DFT results

Cr2 Mg1 O6 Sn1 (R3, No. 146) by MACE-MPA-0 (machine-learned potential) (remark: without LO-TO splitting) => maximum zone-center phonon frequency (no LO-TO splitting) 673 cm^-1
Cu3Au-type HfIr₃ by SOGGA => E_form -0.8 eV atom⁻¹
Mo2 Se2 Te4 W1 (P6̄m2, No. 187), -3% (0001) biaxial strain by hybrid DFT (HSE06) => calculated smallest valence-to-conduction band gap at the same k-point 1.337 eV
Cu2 Hf1 Zn1 (Fm3̄m, No. 225) by DFT-PBEsol (remark: without LO-TO splitting) => maximum zone-center phonon frequency (no LO-TO splitting) 196 cm^-1
Hg1 Mg2 Pb1 (Fm3̄m, No. 225) by DFT (LDA) => wavenumber of the lowest-lying optical phonon at the Brillouin zone centre (negative if imaginary) 55.75 cm^-1
H6 Os1 Sr2 (Fm3̄m, No. 225) by DFT-PBEsol => highest phonon frequency at q = 0 for the cell used in the calculation 1896 cm^-1
Hf1 S3 Se7 Zr4 (P3m1, No. 156) by r2SCAN+D3(BJ) => V/N 25 Å³ per atom
Pb3 S1 Te3 Zn1 (R3m, No. 160) by PET-MAD-S 1.6 (machine-learned potential) (remark: doubtful: this method may have relaxed the cell to another structure than the given one) => V/N 31 Å³ per atom
Be1 Hg4 Se5 (I4̄, No. 82), +2% (001) biaxial strain by hybrid DFT (HSE06) => calculated energy band gap 0.5 eV
H2SO4 (C2/c), at 3 GPa by HSE06+D3(BJ) => calculated energy band gap 8.7 eV
N3 O2 S1 Sc6 (C2/m, No. 12) by MACE-MPA-0 (machine-learned potential) => aggregate shear-wave velocity VS 5.425 km/s, Debye characteristic temperature from elastic data 775.2 K
elemental nitrogen (N) (Immm, No. 71), under an applied pressure of 3 GPa by DFT (LDA) => V/N 13 Å³ per atom
Co4HfNbSi4 (Cmmm) by v2-sregTM => electronic density of states near the Fermi level (within about 0.2 eV) 0.445 states/eV per atom
SnSi3 (R-3m), +3% biaxial strain in the (0001) plane, other dimensions held by DFT-PBEsol (remark: without LO-TO splitting) => maximum zone-center phonon frequency (no LO-TO splitting) 455 cm^-1
ZnInAsSe (R3m) by DFT-PBEsol => elastic tensor component C44 22.76 GPa, νH 0.303, longitudinal wave velocity of the polycrystalline aggregate 4.117 km/s, aggregate shear-wave velocity VS 2.187 km/s, Debye characteristic temperature from elastic data 247.3 K
ZnO (R3m) by hybrid DFT (HSE06) => a-axis lattice constant 3.243 Å, unit-cell edge length c 23.60 Å, density ρ 5.659 g/cm³, mean nearest-neighbour distance 1.978 Å, average bond length from O to its 4 closest atoms 1.979 Å; vs measured: ZnO (zincite, P63mc): density = 5.67 g/cm³
Al2 Co2 Ga1 Si1 (Imma, No. 74) by HISS (remark: doubtful: the run may have ended in a false, metastable or unconverged electronic or spin state) => magnetic moment per atom 0.0 Bohr magnetons per atom
Cd2 S4 Se1 Zn3 (R3m, No. 160) by PET-OMAD-S (machine-learned potential) => V/N 22 Å³ per atom
Ag1 Cu1 F6 (P312, No. 149), +2.4% shear, axes [112̄0] and [11̄00] by DFT-PBEsol => wavenumber of the lowest-lying optical phonon at the Brillouin zone centre (negative if imaginary) 131.7 cm^-1
Pd3 Zn1 (Pm3̄m, No. 221) by WC => V/N 14 Å³ per atom
Ca1 Mg2 S3 (P3̄m1, No. 164) by MACE-MPA-0+D3(BJ) (machine-learned potential) => E_form -1.8 eV atom⁻¹
Al5 Pt1 Ti2 (Cmmm, No. 65) by DFT (r2SCAN) => a-axis lattice constant 7.673 Å, unit-cell parameter b 8.020 Å, unit-cell edge length c 3.948 Å, density ρ 5.820 g/cm³, mean nearest-neighbour distance 2.691 Å
Ba2PdPtTe2 (Pc) by mBEEF (remark: doubtful: it includes the strain energy of another functional's geometry) => mixing energy relative to BaPdTe and BaPtTe in the I41md structure 1.436 meV atom⁻¹
Rh3 Sn1 (I4/mmm, No. 139) by DFT (r2SCAN) => electronic density of states near the Fermi level (within about 0.2 eV) 1.279 states/eV per atom, mean carrier speed at the Fermi energy 2.136 10⁵ m/s
Mo1 Ni1 (P4/nmm, No. 129), in the unit cell of TaNi by hybrid DFT (HSE06) => wavenumber of the lowest-lying optical phonon at the Brillouin zone centre (negative if imaginary) -254.3 cm^-1
N3 Ti2 Zr1 (I4/mmm, No. 139), in the unit cell of Ti₂NbN₃ by DFT (r2SCAN) => electronic density of states near the Fermi level (within about 0.2 eV) 0.351 states/eV per atom
Pd2 Pt1 Sc1 (P4/mmm, No. 123), under an applied pressure of 5 GPa by WC+SOC => electronic density of states near the Fermi level (within about 0.2 eV) 0.734 states/eV per atom, mean carrier speed at the Fermi energy 3.555 10⁵ m/s
Cd1 In2 O6 Zn2 (R3m, No. 160), under an applied pressure of 2.5 GPa by DFT (r2SCAN) => calculated energy band gap 0.9 eV
KSe (P63/mmc), on the lattice of KTe by PET-OMat-S (machine-learned potential) => wavenumber of the lowest-lying optical phonon at the Brillouin zone centre (negative if imaginary) 23.50 cm^-1
S2 Se1 Y2 (R3̄m, No. 166) by HSE06+D3(BJ) => V/N 25 Å³ per atom
Au3 Cu2 Ni6 Zn1 (C2/m, No. 12) by DFT (r2SCAN) (remark: doubtful) => E_form 0.0 eV atom⁻¹
Hf2 Pt2 S2 Se1 Te5 (Cm, No. 8) by DFT (LDA) (remark: doubtful: it includes the strain energy of another functional's geometry) => E_form -0.7 eV atom⁻¹